Simulation summary

r²SCAN gives GaCoO3 in Pm-3m a density of states N(E) averaged over approximately E_F ± 0.2 eV of 0.627 states/eV per atom and a spin polarisation in the vicinity of the Fermi level of -65.59 %. PBEsol gives Cu3Sb in Pmmn (on the lattice of Ni3Sb) a density of states N(E) averaged over approximately E_F ± 0.2 eV of 0.152 states/eV per atom. LDA predicts that Sn5Ge4Si in Cm (+3% uniaxial strain along [010], other dimensions held) has a density of states N(E) averaged over approximately E_F ± 0.2 eV of 0.089 states/eV per atom, a strain energy of 7.910 meV/atom and an axial stress under uniaxial loading (tensile positive) of 3.028 GPa. rSCAN gives PdNi2 in Immm (+1.5% uniaxial strain along [001]) a density of states N(E) averaged over approximately E_F ± 0.2 eV of 1.345 states/eV per atom, a ⟨v_F⟩ of 2.690 10⁵ m/s, a spin polarisation in the vicinity of the Fermi level of -79.23 % and a largest atomic spin magnetic moment of 0.853 μB. LDA predicts that SrHf5 in P2/m (+2.25% uniaxial strain along [010], other dimensions held) has a density of states N(E) averaged over approximately E_F ± 0.2 eV of 1.262 states/eV per atom. WC gives SrPt2As2 in P4/nmm a density of states N(E) averaged over approximately E_F ± 0.2 eV of 0.557 states/eV per atom. PBEsol gives Mg2CeLa in Fm-3m (+1% biaxial strain in the (001) plane, other dimensions held) (remark: doubtful) a density of states N(E) averaged over approximately E_F ± 0.2 eV of 2.687 states/eV per atom and a spin polarisation in the vicinity of the Fermi level of 59.15 %. PBE predicts that Zn3Sb2 in Pn-3m (at 4 GPa) has a density of states N(E) averaged over approximately E_F ± 0.2 eV of 0.201 states/eV per atom. PBEsol predicts that PtSn in Pm-3m has a density of states N(E) averaged over approximately E_F ± 0.2 eV of 0.519 states/eV per atom, a ⟨v_F⟩ of 7.252 10⁵ m/s, a G_VRH of 5.13 GPa, an aggregate Young's modulus Y (VRH) of 15.20 GPa, a second-order elastic constant C11 of 154.3 GPa and a second-order elastic constant C12 of 137.1 GPa. PBEsol gives CaMnBi2 in I-4m2 (+3% uniaxial strain along [100]) (remark: doubtful) a density of states N(E) averaged over approximately E_F ± 0.2 eV of 0.271 states/eV per atom. LAK predicts that Bi2AuAlSe5 in P3m1 (remark: doubtful) has a density of states N(E) averaged over approximately E_F ± 0.2 eV of 0.086 states/eV per atom. WC gives Zr3Ag3Hg2 in Pmm2 (at 8 GPa) a density of states N(E) averaged over approximately E_F ± 0.2 eV of 0.607 states/eV per atom.